Simulation summary

1. KFePaO5 (potassium iron protactinium oxide) (space group C2/c): r2SCAN+U electron mass 13° off the a-axis 0.94 mₑ, me*[010] 0.98 mₑ, effective electron mass at 13° to the ab-plane normal 1.8 mₑ
2. Y3IrO6 (yttrium iridium oxide) (space group R-3): r2SCAN meta-GGA ab-plane effective electron mass 4.1 mₑ, electron effective mass along c 7.6 mₑ
3. Cs3NaZn2F8 (cesium sodium zinc fluoride) (space group P-3m1): r2SCAN meta-GGA ab-plane effective electron mass 0.55 mₑ, electron effective mass along c 0.52 mₑ
4. Na3RuO4 (sodium ruthenium oxide) (space group C2/m): r2SCAN meta-GGA me*[010] 15 mₑ, a-axis electron effective mass 17 mₑ
5. C18H48GeSi4 (space group R3): r2SCAN+rVV10 ab-plane effective electron mass 0.83 mₑ, electron effective mass along c 1.3 mₑ
6. CsTl2TaO4 (space group Imm2): r2SCAN meta-GGA me*[010] 0.38 mₑ, a-axis electron effective mass 0.71 mₑ, electron effective mass along c 1.0 mₑ
7. SnMo(PO4)2 (space group C2/m): r2SCAN+U a-axis electron effective mass 5.5 mₑ, me*[010] 13 mₑ
8. TcICl3 (space group Cc): r2SCAN+rVV10 me*[010] 6.4 mₑ, effective mass mn* for electrons 8° away from the c axis 8.6 mₑ, effective electron mass at 8° to the a* axis 13 mₑ